First-principles data

1L-HfS2 on a TaN(100) electrode
functional: r2SCAN+rVV10
unrelaxed W_sep: 1.92 J/m²
equilibrium interlayer distance d_eq: 2.52 angstrom
work function Φ of the contact: 3.09 eV
vacuum level (VL) shift due to the added sheet: 1.90 eV

Fm-3m Pt(100) on Pm-3m KZnF3(100)
functional: r2SCAN+rVV10
remark: this method failed a lab check: work of separation
work of separation W_sep: 0.906 J/m²

2D heterostructure antimonene/ZrSe2
functional: r2SCAN+rVV10
remark: unreliable, as it has next to no gap
interlayer binding energy per unit area: 13.1 meV/Å²
van der Waals gap: 3.56 angstrom
interface dipole barrier: -0.305 eV

Ge/SiGe (Ge fraction 0.6875) heterojunction on Si0.03125Ge0.96875(001)
functional: HSE06+SOC
conduction band offset E_c(Si0.3125Ge0.6875) − E_c(Ge): -0.146 eV
valence band offset E_v(Ge) − E_v(Si0.3125Ge0.6875): 0.204 eV
calculated energy gap of Ge: 0.714 eV
calculated energy gap of Si0.3125Ge0.6875: 0.773 eV

Na(110) (Im-3m)/MgAl2O4(110) (Fd-3m)
functional: r2SCAN+rVV10 with HSE06 band edges
remark: this method failed a lab check: a barrier's change between two metals on one substrate
n-SBH: 2.37 eV
p-SBH: 4.90 eV

Ti5Al2C3(0001) (R-3m) on a TiN(100) (Fm-3m) substrate
functional: r2SCAN+rVV10
work of separation W_sep: 2.92 J/m²
shortest film–substrate distance: 2.16 angstrom
contact potential difference: 2.02 eV

P63/mmc Pm(0001) on P4/mmm Ca3BN3(110)
functional: r2SCAN+rVV10
shortest film–substrate distance: 2.34 angstrom
potential step due to the interface dipole: 1.82 eV

TiGe2 on CdZnTe2(001)
functional: r2SCAN
interface energy: 0.907 J/m²

KYS2(0001) (R-3m) on BaTiO3(100) (P4mm), coincidence cell 3
functional: r2SCAN+rVV10 with HSE06 band edges
valence band offset E_v(KYS2) − E_v(BaTiO3): 2.93 eV
conduction band offset E_c(KYS2) − E_c(BaTiO3): 2.90 eV

In0.125Al0.4375Ga0.4375N/AlGaN (Al fraction 0.125) heterojunction on Al0.625Ga0.375N(0001)
functional: HSE06+SOC
remark: this method failed a lab check: barrier for holes
valence band offset E_v(In0.125Al0.4375Ga0.4375N) − E_v(Al0.125Ga0.875N): -0.115 eV

Fe3Al2Si4(010) (Cmcm) on a Sb(0001) (R-3m) substrate
functional: r2SCAN+rVV10
work of separation W_sep: 1.59 J/m²
shortest film–substrate distance: 2.42 angstrom
contact potential difference: -0.303 eV

R-3m RbSmS2(0001) on Pbcn MgTe2O5(010)
functional: r2SCAN+rVV10
work of separation W_sep: 0.205 J/m²
shortest film–substrate distance: 2.89 angstrom
potential step due to the interface dipole: -1.56 eV